DFT results

- CdHg4S5 (cadmium mercury sulfide) in R3m, no. 160: GGA-PBEsol density 7.046 g/cm³, mean distance to the nearest neighbour 2.541 Å, lattice constant a 4.157 Å, lattice constant c 50.78 Å, mean distance from the Hg site to its 4 nearest neighbours 2.547 Å
- zinc-blende ZnSe in F-43m, +1.5% biaxial strain in the (001) plane: GGA-PBEsol density 5.313 g/cm³, mean distance to the nearest neighbour 2.448 Å, shortest distance from Zn to its first shell of neighbours 2.448 Å, longest distance from Zn to its first shell of neighbours 2.448 Å, strain normal to the (001) plane -1.838 %; vs experimental value: unstrained ZnSe (F-43m): density = 5.2 g/cm³
- NbZrC2 (niobium zirconium carbide) in R-3m, no. 166: GGA-PBE density 7.153 g/cm³, mean distance to the nearest neighbour 2.277 Å, lattice constant a 3.240 Å, lattice constant c 15.95 Å, mean distance from the Nb site to its 6 nearest neighbours 2.259 Å
- HfIrSi (hafnium iridium silicide) in P-62m, no. 189: r²SCAN density 14.12 g/cm³, mean distance to the nearest neighbour 2.558 Å, lattice constant a 6.416 Å, lattice constant c 3.947 Å, mean distance from the Ir site to its 12 nearest neighbours 2.802 Å
- ZnN2 (zinc nitride) in I4/mmm, no. 139: GGA-PBE density 2.370 g/cm³, mean distance to the nearest neighbour 1.383 Å, lattice constant a 5.288 Å, lattice constant c 4.681 Å, mean distance from the Zn site to its 10 nearest neighbours 3.209 Å
- FeSi-type manganese monosilicide: GGA-PBE density 5.980 g/cm³, mean distance to the nearest neighbour 2.279 Å, lattice constant a 4.518 Å, mean distance from the Mn site to its 13 nearest neighbours 2.585 Å; vs experimental value: density = 5.9 g/cm³ (cubic), a = 4.557 Å (cubic)
- MgCr2O4 (magnesium chromite) in Fd-3m, no. 227: GGA-PBEsol (remark: not the ground state) density 4.404 g/cm³, mean distance to the nearest neighbour 1.982 Å, lattice constant a 8.340 Å, mean distance from the Cr site to its 6 nearest neighbours 1.990 Å; vs experimental value: density = 4.39 g/cm³ (293 K), a = 8.333 Å (picrochromite, spinel, 299 K, X-ray diffraction)
- rutile niobium dioxide: GGA-PBE density 5.770 g/cm³, mean distance to the nearest neighbour 2.031 Å, lattice constant a 4.964 Å, lattice constant c 2.917 Å, mean distance from the Nb site to its 6 nearest neighbours 2.062 Å; vs experimental value: density = 5.9 g/cm³ (rutile type), a = 4.84, c = 2.99 Å (rutile type, powder)
- MgCuO2 (magnesium copper oxide) in Pmn21, no. 31: GGA-PBE density 4.147 g/cm³, mean distance to the nearest neighbour 1.965 Å, lattice constant a 3.308 Å, lattice constant b 5.530 Å, lattice constant c 5.247 Å, mean distance from the Cu site to its 4 nearest neighbours 1.980 Å
- spinel magnesium gallate in Fd-3m, no. 227, -2% biaxial strain in the (001) plane: GGA-PBE density 5.087 g/cm³, mean distance to the nearest neighbour 1.985 Å, shortest distance from Ga to its first shell of neighbours 2.002 Å, longest distance from Ga to its first shell of neighbours 2.048 Å, strain normal to the (001) plane 2.383 %; vs experimental value: unstrained MgGa2O4 (spinel, Fd-3m): density = 5.298 g/cm³ (X-ray density)
- zinc blende SiGe in F-43m, no. 216, -2.25% biaxial strain in the (001) plane: GGA-PBEsol density 4.010 g/cm³, mean distance to the nearest neighbour 2.385 Å, shortest distance from Ge to its first shell of neighbours 2.385 Å, longest distance from Ge to its first shell of neighbours 2.385 Å, strain normal to the (001) plane 1.734 %
- LiVS2 in P-3m1: GGA-PBEsol (remark: doubtful) density 3.567 g/cm³, mean distance to the nearest neighbour 2.400 Å, lattice constant a 3.265 Å, lattice constant c 6.150 Å, mean distance from the V site to its 6 nearest neighbours 2.365 Å; vs experimental value: a = 3.38, c = 6.138 Å